Simulation summary

Crystal, Space group, System, Functional, Remark, Result
gas-phase conversion of AlF3 to Al(SiH3)F2 via silylation by Si2H6 with release of SiH3F, -, -, transition-state theory with Eckart tunneling on ωB97M-V//ωB97X-D3(BJ), not checked against measurements, log₁₀ of the rate coefficient in cm³ molecule⁻¹ s⁻¹ at 100 °C in the high-pressure limit -24.4; log₁₀ of the rate coefficient in cm³ molecule⁻¹ s⁻¹ at 200 °C in the high-pressure limit -22.1; log₁₀ of the rate coefficient in cm³ molecule⁻¹ s⁻¹ at 300 °C in the high-pressure limit -20.6; log₁₀ of the rate coefficient in cm³ molecule⁻¹ s⁻¹ at 400 °C in the high-pressure limit -19.6
In3AlAs4, P-43m, "Sn_Al center, ordered phase of the alloy", r2SCAN+rVV10 with HSE06 band edges, this method missed its lab check, highest stable charge q 1 e; lowest value of q among the stable charge states 0.00 e